Simulation summary

Formula, Space group, System, Functional, Remark, Result
Cd2MgS2Se2Zn, Pm, -, DFT (r2SCAN), -, effective mass of electrons 0.17 m_e
Cd2S5SeZn4, P1, "under uniaxial strain of +3% in the [001] direction, other dimensions fixed", hybrid DFT (HSE06), -, theoretical electronic band gap 2.48 eV
LaCu2InO4, P-3m1, +3% biaxial strain in the (0001) plane, SevenNet-0 (machine-learned potential), -, E_strained − E_unstrained 11.98 meV atom⁻¹; half-trace of the in-plane stress tensor (compression negative) 3.751 GPa
GaInN4Sc2, P3m1, uniaxial strain ∥ [0001]: +1.6%, DFT (r2SCAN), -, average transverse strain -0.521 %
Be7CdS5Se3, P3m1, "+1.5% biaxial strain parallel to (0001), zero out-of-plane strain", DFT (r2SCAN), -, lowest optical phonon frequency at Γ (imaginary shown as negative) 39.01 1/cm; mean electronic dielectric constant ε∞ 5.264; isotropically averaged refractive index n(λ → ∞) 2.294; refractive index difference ne − no 0.036
AgAlTa2, I4/mmm, -, SOGGA, doubtful, ⟨vF⟩ 4.396 10⁵ m/s; ωp ∥ c 3.603 eV
CuF3, C2/m, -, r²SCAN+D3(BJ), -, cell length a 4.997 Å; b lattice parameter 8.643 Å; D_calc 4.166 g/cm3; mean nearest-neighbor separation 1.896 Å; β (conventional cell) 110.2 deg
GeSSeSn, Pmmn, P = 1 GPa, DFT (PBEsol), -, longest Se–neighbour distance in the first coordination sphere 2.885 Å; volumetric change -1.631 %
ordered LaAs0.5Sb0.5, P4/mmm, -, DFT (r2SCAN), without LO-TO splitting, highest-frequency Γ mode without LO–TO splitting 151 1/cm
PSe2, C2, -, r²SCAN+D3(BJ), -, volume 26.3 Å³ per atom
ZnGe2, Fm-3m, -, mBEEF, -, formation energy 0.24 eV per atom
SrZrF6, Fm-3m, -, DFT-LDA, -, theoretical electronic band gap 7.05 eV